compound & case & method & remark & ¹¹⁵In NMR quadrupolar coupling parameter C_Q [MHz] & quadrupolar asymmetry parameter ηQ \\
\hline
amorphous InGaZnO₄ with a low mass density of 4.75 g cm⁻³ & In atom (bonded to 5 O; 3.74 Å from the defect) at an O vacancy holding two H (charge +2; as one H on metal and a hydroxyl; the missing O was bonded to 2 In, 1 Ga and 1 Zn; nearest metals Zn at 2.0 Å, Ga at 2.1 Å, In at 2.6 Å, In at 2.7 Å and Ga at 3.3 Å) & r2SCAN & such values missed their lab check, which had only other elements; a learned potential made the glass & 221 & 0.84 \\